Task: estimate the LC-ωPBE-D3(BJ)/SMD//B3LYP-D4 result for the aqueous cleavage of the Sn-O bond of Sn(OH)3-OGa(OH)2(H2O) (a cluster model of an oxide of In, Ga, Zn or Sn, such as IGZO or ITO) by HF (3 further explicit waters, etchant at 1 mol/L, a path on which the metal first binds the new group) (remark: this method missed its lab check; includes the metal's uptake of water; the metal may hold too few waters; forms with a further bridge, which can be much lower, were left out).
Answer: G(reactant complex) − G(separated reactants) at 25 °C -61.2 kJ mol⁻¹, relative Gibbs energy of TS1 (Sn-F formation, 25 °C, separated reactants taken as zero) -20.0 kJ mol⁻¹, free energy at 25 °C of the intermediate with the bond unbroken and a new non-aqua ligand on the metal centre, relative to the isolated reactants -91.1 kJ mol⁻¹, G_rel(TS2) at 25 °C (Sn–O bond rupture, isolated reactants = 0) -35.5 kJ mol⁻¹ and relative free energy of the product complex (PC) at 25 °C, with the sum of the isolated reactants set to zero -79.1 kJ mol⁻¹

Q: What does r2SCAN+rVV10 give for the reaction Si-C + HF → Si-F + H-C of one molecule with one Si-C bond in bridged organosilica glass (SiCOH) with 25% CH₂ and 75% O bridges (simulated as Si₃₂C₁₆O₄₈H₃₂) (at one 1.87 Å bond picked for a low product, with the attacked Si bonded to 2 O and 2 C, and the leaving C to 2 H and 2 Si at angles of 107°, 111° and 116° to the bond, at the transition state) (remark: the glass is a bond-switching model)?
A: The net atomic charge on the attacked Si (Bader) is 3.06 e, the QTAIM charge of the leaving C atom is -1.31 e, the atoms-in-molecules (AIM) net charge of the molecule's fluorine is -0.80 e and the atoms-in-molecules (AIM) net charge of the transferred hydrogen is 0.42 e.

Q: What does r²SCAN give for an O atom (bonded to 3 In; 2.59 Å from the defect) at interstitial H (charge -1; as H on metal; nearest metals In at 1.8 Å, Zn at 1.9 Å, In at 2.7 Å, Zn at 2.8 Å and Zn at 3.6 Å) in non-crystalline In–Ga–Zn oxide with [In]:[Ga]:[Zn] = 5:1:3 (remark: such values missed their lab check; a learned potential made the glass; usually not the lowest form at this charge)?
A: The ¹⁷O C_Q is 4.90 MHz and the EFG asymmetry parameter η is 0.73.

Q: What does RPBE//rev-vdW-DF2 give for the reaction SiH3Cl* → SiH2Cl* + H* on Si-terminated CoSi2(111) precovered with 5.4 SiCl per nm² (1.12 nm² cell) (remark: not checked against measurements)?
A: The surface reaction energy ΔE, each adsorbate in its own cell is -0.24 eV.

Q: What does LDA give for zb-ZnO:Li,Sc with Li on 25% and Sc on 25% of cation sites (stress-free, one quasi-random Zn24Li12Sc12O48 cell) (remark: not checked against measurements)?
A: The relative energy (wurtzite phase = 0) is 62.3 meV per formula unit.

Task: estimate the ωB97M-V//r2SCAN+rVV10 result for thiophene adsorbed on amorphous SiO2 with 4.1 OH per nm² (1.45 nm² cell) (remark: not checked against measurements; one patch of a glass that a learned potential made; the reference surface relaxed to a lower form; the slab has a lower form).
Answer: molecular adsorption energy (negative if bound) -0.71 eV

Task: estimate the rev-vdW-DF2 result for the band of the C-C stretch of CH3 bonded to C (mixed with the rock of CH3 bonded to C; skeletal bend at S bonded to C and two Cu; one mode per cell) at the reacting site after the step EtSH → SEt* + H* (EtSH dissociates at a bond to H) on pristine Cu(111) (0.9 nm² cell) (remark: such values missed their lab check in r2SCAN+rVV10; the product may have lower forms).
Answer: harm. freq. 1031 cm-1

Q: What does RPBE-D3//r2SCAN+rVV10 give for CO adsorbed on Ge(100)-(2×1) with one OH and one H per dimer, all OH on the same side of the row (coverage 0.78 per nm², intact) (remark: not checked against measurements; at best metastable, as a reacted form is lower in r2SCAN+rVV10)?
A: The adsorption energy (negative if bound) is -0.20 eV.

Q: What does ωB97X-D3(BJ) give for gaseous TaF4(SMe)⁺ (doublet, cation of: tetrafluoro(methanethiolato)tantalum)?
A: The central atom–ligand distance d(Ta–F) is 1.829 Å, the distance between Ta and S is 2.659 Å, the minimum bond angle θ(F–Ta–F) is 98 °, the maximum F-Ta-F angle is 119 °, the smallest angle between Ta–F and Ta–S bonds at the same Ta atom is 81 ° and the maximum F-Ta-S angle is 180 °.

Task: estimate the r2SCAN with semicore states result for an In atom (bonded to 5 O at 2.06 to 2.22 Å) in low-density non-crystalline InGaZnO₄ (mass density 4.75 g/cm³) (defect-free, quenched sample 5) (remark: such values missed their lab check, which had only other elements; a learned potential made the glass).
Answer: ¹¹⁵In C_Q -190 MHz

Task: estimate the harmonic transition-state theory on r2SCAN+rVV10//rev-vdW-DF2 result for the reaction Ru(cymene)(chd)* → Ru(chd)* + cymene* on Ru(0001) (chd: 1,3-cyclohexadiene, cymene: p-cymene) (remark: the same calculation in rev-vdW-DF2 missed its lab check on barriers; the path may rise further; only an estimate, as no saddle converged).
Answer: decadic logarithm of the forward rate coefficient in s⁻¹ at 200 °C 2.2, decadic logarithm of the forward rate coefficient in s⁻¹ at 300 °C 4.1, decadic logarithm of the forward rate coefficient in s⁻¹ at 400 °C 5.4, log10 of the reverse rate constant in s⁻¹ at 300 °C, per site at unit coverages -20.7 and log10 of the reactive sticking probability at 300 °C 0.0

Task: estimate the HSE06-D3(BJ)//r2SCAN+rVV10 result for the reaction Zn* + 2 F* + 2 Htfac(g) → Zn vacancy + Zn(tfac)2(g) + 2 HF(g) (tfac = trifluoroacetylacetonate) at a top Zn atom (originally bonded to 4 F and 1 O) on fluorinated wurtzite ZnO(10-10), with 11.9 F per nm² (1.34 nm² cell) (remark: r2SCAN+rVV10 missed its lab check on which materials etch; the surface is metastable, as it has a lower form).
Answer: ΔE_rxn per atom removed (overall reaction) 1.43 eV

Task: estimate the transition-state theory on r2SCAN+rVV10 result for the reaction O-[C3H9Si]* + HfCl4 → O-HfCl3* + [C3H9Si]Cl at a full inhibitor layer of (dimethylamino)trimethylsilane (bound by SiMe3(NMe2) + H* → SiC3H9* + C2H7N; 2.5 per nm²), less one molecule per cell, on a-Si₂N₂O with NH₂, OH and NH surface densities of 1.7, 3.4 and 3.4 nm⁻² (1.18 nm² cell, gas at 10 Pa) (remark: not checked against measurements; its edge-sharing tetrahedra may be unusually reactive; one patch of a glass that a learned potential made; the slab has a lower form; with estimated vibrations).
Answer: log10 A (s⁻¹), reaction from the adsorbed state, 250 °C 13.1 and log10 k_fwd (k_fwd in s⁻¹, adsorbed reactant) at 250 °C -3.5

Task: estimate the ωB97X-D3(BJ) result for gaseous Zr(OMe)4(CO)⁻ (doublet, anion of: carbonyltetramethoxozirconium).
Answer: shortest Zr–O bond length (central atom to ligand) 1.995 Å, max. central atom-ligand distance d(Zr-O) 2.020 Å, central atom–ligand distance d(Zr–C) 2.284 Å, smallest angle between Zr–C and Zr–O bonds at the same Zr atom 80 °, maximum C-Zr-O angle 126 ° and minimum bond angle θ(O–Zr–O) 92 °

Q: What does B3LYP-D4/C-PCM give for the third TS of the aqueous SiF₃-OSiH₃ + HCl reaction (Si-O bond-breaking pathway, cluster model of SiO₂) (3 further explicit waters, etchant at 1 mol/L, its parts already together, associative path; at this point: Si-Cl forms and 2 H transfers)?
A: The silicon–oxygen separation along the bond to the leaving group is 1.748 Å, the absolute value of the imaginary frequency is 58 cm-1, the interatomic distance r(Si-Cl) for the developing bond is 2.495 Å and the forming bond–leaving group bond angle is 87 °.

Q: What does HSE06-D3(BJ)//r2SCAN+rVV10 give for the etch step (*Si)2GeCl2 → the surface without it + GeCl2(g) (GeCl2 leaving; once the site has reacted with 1 Cl2; Ge in place of the reacting Si atom) on Cl-terminated Si(100)-(2×1), one Cl per dimer atom (1.18 nm² cell) (remark: r2SCAN+rVV10 missed its lab check on barriers; includes the strain of a crowded layer)?
A: The activation energy is 1.10 eV and the reverse barrier height referenced to the adsorbed products is 0.66 eV.

Q: What does r²SCAN give for Cu-segregated Mo(001)/TiN(001) coincidence interface (substituting on the most compressed Mo site, one solute atom per 0.79 nm², matched at 8:9 surface cells, rotated by 45°, TiN strained by -0.7% and -0.7%) (remark: not checked against measurements; an idealized interface, with no sites tried inside the TiN)?
A: The energy of the segregated solute minus that of the solute on a substitutional site in bulk Mo is -0.70 eV.

Q: What does r2SCAN ΔSCF on r2SCAN+rVV10 geometries give for a Hf atom (in Br3Hf; bonded to 3 Br, and to 3 O of the surface) of reacted HfBr4 (split into Br3Hf (on Hf and O) and Br (on Hf)) on hydroxylated m-HfO₂(1̄11) slab with 2.3 singly coordinated and 2.3 bridge-bonded OH groups per nm² of surface (coverage 0.76 per nm²) (remark: not checked against measurements; other products may be lower; less sure for a transition metal in a compound)?
A: The ΔBE(Hf 4f7/2) vs. gas-phase HfBr₄ (reference Hf bonded to 4 Br) is -1.70 eV, the initial-state part of BE(Hf 4f7/2) − BE(4f7/2 of Hf bonded to 4 Br in HfBr₄ gas) is -0.75 eV and the screening contribution to the Hf 4f7/2 binding energy shift with respect to Hf bound to 4 Br atoms in gaseous HfBr₄ is -0.95 eV.

Task: estimate the one-shot HSE06 on r2SCAN+rVV10 orbitals and geometries result for a free-standing α-Ga₂O₃(0001) thin film (corundum, R3̄c, 10 cation layers) (indexed on a 5.0 × 5.0 × 13.4 Å cell, bare) (remark: not checked against measurements; the k-mesh can miss a band edge).
Answer: E_vac − E_CBM(bulk) averaged over both faces 3.39 eV

Q: What does ωB97X-D3(BJ) give for gaseous RuCl2Br (name: bromodichlororuthenium)?
A: The Hirshfeld charge of the ruthenium atom is 0.47 e, the partial charge per Cl atom (Hirshfeld) is -0.19 e, the Hirshfeld charge of the bromine atom is -0.08 e, the spin population (Hirshfeld) of the ruthenium atom is 2.33, the unpaired spin population on each chlorine from Hirshfeld analysis is 0.22 and the spin population (Hirshfeld) of the bromine atom is 0.22.

Q: What does a collision-limit estimate on r2SCAN-D4//PBE0-D3(BJ) with Lindemann falloff give for the gas-phase reaction Ir(EtCp)(cod) → Ir(cod) + EtCp (cod: 1,5-cyclooctadiene) (remark: not checked against measurements)?
A: The log k upper limit (base 10, k in s⁻¹) at 300 °C and 100 Pa N₂ is -19.3.

Task: estimate the ωB97M-V/SMD//B3LYP-D4 result for the aqueous reaction Si(NH2)3(N(SiH3)2) + H2SO4 → Si(NH2)3(OS(O)2(OH)) + SiH3(NHSiH3) (undissociated molecules at 1 mol/L in pure water, no explicit solvent) (remark: checked against only a few measurements).
Answer: ΔG at 25 °C -118.1 kJ mol⁻¹ and electronic reaction energy ΔE -116.0 kJ mol⁻¹

Q: What does HSE06 ΔSCF on r2SCAN+rVV10 geometries give for a Cl atom (bonded to Al; accepting 2 H bonds from N) of intact adsorbed AlMe2Cl on amorphous Si₃N₄ surface with 4.3 NH₂ and 4.3 NH groups per nm² (coverage 0.86 per nm²) (remark: its lab check passed, but had no case like this; one small patch, and a learned potential made the glass; the surface is metastable, as it has a lower form)?
A: The Cl 2p3/2 BE (vs. E_vac of the adsorbate-free surface, one-point calibration to experiment) is 202.70 eV.

Task: estimate the r²SCAN result for the (31-41) twin boundary in hcp Zr (remark: a lower structure may exist; may depend on the cell's size).
Answer: minimum Zr-Zr distance 2.73 Å